crystal, space group, system, theory, remark, result, experimental value
Y3InN, Pm-3m, -, WC, -, density of states within about 0.2 eV of the Fermi energy 0.396 states/eV per atom, -
Ag2ZnSiSe4, Pc, -, PET-OMAD-S (machine-learned potential), -, Hill shear modulus 16.67 GPa; Young's modulus (Voigt–Reuss–Hill average) 45.62 GPa; maximum zone-centre phonon frequency ω_max of the modelled cell 406.8 cm⁻¹; Poisson's ratio (Hill) 0.368; longitudinal sound velocity vl (polycrystalline) 3.804 km/s; transverse wave speed cT in a polycrystalline solid 1.738 km/s, -
zinc-blende BeS, -, -3% biaxial strain in the (001) plane, DD-r2SCANH, -, calculated VBM–CBM gap 4.33 eV, unstrained BeS (F-43m): band gap = 5.5 eV
IrPt3, Pmmm, -, PBEsol, -, formation energy from the elements 0.06 eV atom⁻¹, -
Ga3CuIn2O6, "C2/m, no. 12", -1.5% biaxial strain in the (001) plane, r²SCAN, without LO-TO splitting, ω_max(Γ) 660 cm⁻¹, -
PtSnS2Te2, "P3m1, no. 156", -, rev-vdW-DF2, -, formation energy from the elements -0.36 eV atom⁻¹, -
GaIn3NP2As, "Pm, no. 6", -, HSE06, -, calculated VBM–CBM gap 0.00 eV, -
Co4MnSc, "F-43m, no. 216", -, PBEsol, -, Debye temperature ΘD from the average sound velocity 406.1 K, -
RuMo2Ti2, "I4/mmm, no. 139", -, mBEEF, -, formation energy from the elements -0.48 eV atom⁻¹, -
Na2SnGeTe4, Fmm2, -, SCAN+rVV10, doubtful, hole effective mass (harmonic mean over directions) 0.579 m_e, -
PbSr3Se4, "P4/mmm, no. 123", -, r²SCAN, -, unit-cell parameter a 4.418 angstrom; cell length c 12.52 angstrom; mass density 5.340 g cm⁻³; mean nearest-neighbor separation 3.115 angstrom; shortest Sr nearest-neighbour distance 3.104 angstrom; distance from Sr to its farthest first-shell neighbor 3.157 angstrom, -
GaAl5P6, C222, -, PBEsol, -, wavenumber of the lowest-lying optical phonon at the Brillouin zone centre (negative if imaginary) 108.5 cm⁻¹; mean phonon thermal conductivity κph at a temperature of 300 K 39.34 W/m-K; directionally averaged lattice thermal conductivity at 300 K without isotope scattering 40.05 W/m-K, -
AlCu2Ag, "P-6m2, no. 187", -, r²SCAN, -, unit-cell parameter a 2.753 angstrom; cell length c 8.459 angstrom; mass density 7.833 g cm⁻³; mean nearest-neighbor separation 2.595 angstrom, -
Li3As, "Pm-3n, no. 223", -, HSE06, -, calculated VBM–CBM gap 1.53 eV, -
Mg4SrRb, "F-43m, no. 216", -, PBEsol, without LO-TO splitting, ω_max(Γ) 214 cm⁻¹, -
Sr2STe, "P4/nmm, no. 129", -, r²SCAN, -, mass density 3.788 g cm⁻³; mean nearest-neighbor separation 2.939 angstrom; unit-cell parameter a 5.287 angstrom; cell length c 10.51 angstrom; mean S-site bond distance (CN = 5) 2.833 angstrom, -